formula  space group  system  method  structural energy difference relative to the R3m form [meV atom⁻¹]
4H-silicon carbide  P63mc  started as P63mc  DFT-PBE  -0.74